DFT results

Crystal; Symmetry; Theory; Compression modulus [GPa]; lab value
Al2 Ga1 Ni6 Y6; Immm, no. 71; PET-OMat-S (machine-learned potential); 89; -
Cs1 Ga1 Hg2 Te4; I222, no. 23; PET-OMat-S (machine-learned potential); 9; -
Ca2 Ge4 Pd3 Rh1; P-4m2, no. 115; PET-OMat-S (machine-learned potential); 91; -
La6C2BiSb; Fm-3m; GGA-PBEsol; 68; -
CoPt3Ni2; Cmmm; EAM (force field); 220; -
MgVO3; Cmcm; PET-OMat-S (machine-learned potential); 108; -
In1 Mg1 N2 Ti4; P-6m2, no. 187; SevenNet-0 (machine-learned potential); 103; -
fluorite-type CoSi2; Fm-3m; PET-OMat-S (machine-learned potential); 178; CoSi2 (Fm-3m): bulk modulus 158 GPa (298 K, 660 Å film on Si(100), from fitted C11 and C12, Brillouin scattering)